Calculated properties

crystal & symmetry & method & remark & result \\
\hline
BaBe$_{2}$N$_{2}$(001) slab & I4/mcm & r2SCAN & may be polar & surface energy γ 1.69 J/m2 \\
Sn$_{3}$Bi$_{2}$Sb$_{6}$ & R-3m & r2SCAN+rVV10 & - & V/N 30.7 A^3/atom \\